First-principles data

Q: What does r2SCAN give for ordered Mg0.5Hg0.5S [#122]?
A: The CBM effective mass is 0.21 m0.

Task: estimate the PBEsol result for K2Mg2AsP [P4mm] (1 + 1 superlattice).
Answer: CBM effective mass 0.17 m0

Q: What does r2SCAN give for K3NaZn2Se4 [Cm]?
A: The CBM effective mass is 0.25 m0.

Task: estimate the PBEsol result for Ga4YN5 [#87].
Answer: CBM effective mass 0.26 m0

Q: What does mTASK give for ScAuO2 [R-3m]?
A: The CBM effective mass is 0.62 m0.

Q: What does PBEsol give for KRbTe [#129]?
A: The CBM effective mass is 0.25 m0.

Q: What does OFR2 give for HfZnO3 [#148]?
A: The CBM effective mass is 0.40 m0.

Q: What does HSE06 give for SnZn2Te4 [#82] (remark: doubtful)?
A: The CBM effective mass is 0.36 m0.